Calculations on Si substituting for As in Ba2As (Pnma) (1 in 8) with r2SCAN+SOC (remark: doubtful: it includes the strain energy of another functional's geometry) yield a substitution energy of 1.78 eV.
With r2SCAN meta-GGA, we obtain for a silicon atom occupying a boron lattice site (site 2 of 2) in GaBP<sub>2</sub> (P3m1) (1 of 8 replaced) a calculated gap between filled and empty levels of 0.000 eV.
Calculations on the (1 0 0) facet of Y<sub>3</sub>IrO (Cmcm) (5.5 Å slab) with GGA-PBEsol yield a density of states within about 0.2 eV of the Fermi level of 0.853 states/eV per atom.
Calculations on Hg<sub>6</sub>SeTe<sub>5</sub> (Pm) with HSE06 hybrid DFT yield a calculated gap between filled and empty levels of 0.038 eV.
With r2SCAN meta-GGA, we obtain for a neutral oxygen vacancy (site 3 of 4) in LaPO<sub>4</sub> (lanthanum phosphate) (P2<sub>1</sub>/c) (24-atom host supercell) a mean outward shift of the defect site's first shell of neighbours of -0.248 Å and a largest shift of a host atom of 0.254 Å.
Calculations on Hf<sub>2</sub>Pd<sub>3</sub>In (P-3m1) with r2SCAN+SOC yield a density of states within about 0.4 eV of the Fermi level of 0.570 states/eV per atom.
Calculations on MnReAl (I4mm) with HSE06 hybrid DFT yield a calculated band gap of 0.00 eV.
Calculations on a neutral interstitial xenon atom in CaFeSbO<sub>5</sub> (C2/c) (32-atom host supercell, chemical potentials taken from the elemental phases) with HSE06 hybrid DFT (remark: doubtful: it includes the strain energy of another functional's geometry) yield a formation energy of 5.84 eV.
With r2SCAN meta-GGA, we obtain for a silicon atom occupying an oxygen lattice site (6-fold site) in A-type lanthanum oxide (16.7% Si doping) a lattice constant a of 3.942 Å, a lattice constant c of 7.070 Å, a mean distance from the doped site to its 6 nearest neighbours of 3.348 Å and a change in volume per atom of 16.19 %.
Calculations on the (010) surface of PtNiCu2Al6 (Cm) (8.3 Å film) with r2SCAN meta-GGA yield a mean distance to the nearest neighbour of 2.430 Å, a distance between the film's outermost nuclei of 6.380 Å and a shortest distance between two atoms of 2.329 Å.
With r2SCAN meta-GGA, we obtain for the (1 1 0) facet of SrFeN<sub>2</sub> (P2<sub>1</sub>/c) (8.8 Å slab) a surface energy of 0.94 J/m².
With GGA-PBEsol, we obtain for Zr<sub>4</sub>Sn<sub>4</sub>Fe<sub>2</sub>CoNi (P4) a volume of 17.4 Å³ per atom.
Calculations on the (0 0 1) facet of ScAu<sub>3</sub> (Pmmn) (10.0 Å slab) with LDA (VWN) (remark: doubtful: it includes the strain energy of another functional's geometry) yield a surface energy of 1.39 J/m².
With HSE06 hybrid DFT, we obtain for the (1 1 0) facet of Mg<sub>2</sub>Y<sub>3</sub>Au<sub>2</sub>AgIn (Amm2) (3.8 Å slab) a density of states within about 0.2 eV of the Fermi level of 0.735 states/eV per atom.
Calculations on the (11-20) facet of Ag<sub>2</sub>CuAl<sub>2</sub> (R3m) (8.6 Å slab) with HISS yield a density of states within about 0.2 eV of the Fermi level of 0.273 states/eV per atom.
Calculations on a magnesium atom occupying a calcium lattice site in CaAu<sub>2</sub>Al (R-3m) (1 of 8 replaced) with r2SCAN meta-GGA yield a substitution energy of 1.40 eV.
Calculations on a neutral barium vacancy (site 1 of 2) in Ba<sub>3</sub>YFe<sub>2</sub>O<sub>9</sub> (P-3m1) (30-atom host supercell) with r2SCAN meta-GGA yield a mean outward shift of the defect site's first shell of neighbours of 0.016 Å and a largest shift of a host atom of 0.137 Å.
Calculations on Ag<sub>3</sub>VTe<sub>4</sub> (P-43m) with vdW-DF3-opt2 (remark: doubtful: it includes the strain energy of another functional's geometry) yield a formation energy of -0.05 eV per atom.
Calculations on Ti<sub>5</sub>IrGa<sub>2</sub> (I4/mmm) with HSE06 hybrid DFT yield a density of states within about 0.4 eV of the Fermi level of 0.498 states/eV per atom.
Calculations on a (110)-oriented film of Ti<sub>2</sub>ZnGe<sub>3</sub> (thickness: approx. 8 Å, indexing: ordered cell) with GGA-PBEsol yield a lattice constant a of 5.163 Å, a lattice constant b of 13.81 Å, a mean distance to the nearest neighbour of 2.552 Å and a height between the outermost atoms of 6.960 Å.
Calculations on a neutral antimony vacancy (site 2 of 4) in a sheet of ordered Sb<sub>2</sub>Se<sub>1.5</sub>Te<sub>1.5</sub> (20-atom host supercell, chemical potentials taken from the elemental phases) with r2SCAN meta-GGA yield a formation energy of 1.78 eV.
With SevenNet-0 (machine-learned potential), we obtain for Ti<sub>4</sub>Co<sub>3</sub> (P6<sub>3</sub>/m) a lowest optical phonon at the zone centre (negative if imaginary) of 82.80 cm⁻¹.
Calculations on IrO<sub>2</sub> (iridium oxide) (P4<sub>2</sub>/mnm) with GGA-PBEsol yield a density of states within about 0.4 eV of the Fermi level of 0.462 states/eV per atom, a shear modulus (Hill average) of 104.5 GPa, a Young's modulus (Hill average) of 280.8 GPa, an elastic constant C11 of 334.3 GPa, an elastic constant C12 of 280.5 GPa and an elastic constant C13 of 217.4 GPa.
Calculations on the (0 0 1) facet of HfPtGe (Pnma) (15.3 Å slab) with HSE06 hybrid DFT yield a work function of 4.32 eV.